DFT results

YRhPdZn in F-43m, (110) slab, 6.8 Å film by HSE06 → computed band gap E$_{g}$ 0.0 eV
Sr$_{2}$Pd$_{2}$Bi$_{3}$ in C2/m by r2SCAN → computed band gap E$_{g}$ 0.0 eV
CsCl-type YAl, (110) slab, 5.0 Å film by LDA → computed band gap E$_{g}$ 0.0 eV
VMo6 in R-3m, (0001) surface, 12.6 Å film by r²SCAN+SOC → computed band gap E$_{g}$ 0.0 eV
PbCN$_{2}$ in Pnma by MS1 → computed band gap E$_{g}$ 1.8 eV
Ag7InSn2 in C2/m by HSE06 → computed band gap E$_{g}$ 0.0 eV
Ag6Al in C2/m, (001) surface, 18.8 Å film by r²SCAN+D3(BJ)-ATM → computed band gap E$_{g}$ 0.0 eV
CoCu$_{4}$, (0001) surface slab, about 10 Å thick ({111} on the underlying cubic axes), with Ru for the outermost Cu by HSE03 → computed band gap E$_{g}$ 0.0 eV
ScRhCoIn in F-43m, (110) surface, 8.8 Å film by MVS → computed band gap E$_{g}$ 0.0 eV
La$_{3}$In$_{2}$Ga$_{2}$ in C2/m, (001) slab, 7.8 Å film by optPBE-vdW → computed band gap E$_{g}$ 0.0 eV
ordered MgZr$_{0.5}$Ti$_{0.5}$ in P4mm, (110) slab, 8.4 Å film by PBEsol → computed band gap E$_{g}$ 0.0 eV
Fe$_{3}$Al$_{4}$ in I4/mmm, (100) slab, 7.4 Å film by r2SCAN → computed band gap E$_{g}$ 0.0 eV